Simulation summary

- Hf2IrPd (space group C2/m): DFT-r2SCAN second-order elastic constant C11 278 GPa, second-order elastic constant C12 148 GPa, second-order elastic constant C13 148 GPa, second-order elastic constant C22 160 GPa, second-order elastic constant C23 145 GPa, second-order elastic constant C33 262 GPa
- magnesium dimolybdate (MgMo₂O₇) (space group P2₁/c, no. 14): DFT-r2SCAN 4d orbital population per Mo atom (occupied states) 3.4, mean energy of the filled molybdenum 4d states measured from the valence band edge -3.47 eV, 2p orbital population per O atom (occupied states) 4.8, mean energy of the filled oxygen 2p states measured from the valence band edge -1.85 eV
- KMnZrSe3 (space group Cmcm): r2SCAN+rVV10 K-site Vzz 0.58 ×10²¹ V/m², potassium electric field gradient (EFG) asymmetry parameter 0.70, K quadrupolar coupling magnitude 0.843 MHz, highest-frequency K NQR line 0.455 MHz, Mn-site Vzz -3.32 ×10²¹ V/m², manganese electric field gradient (EFG) asymmetry parameter 0.29
- YOAt (space group P4/nmm, no. 129): r2SCAN+rVV10 average electron effective mass 1.60 m₀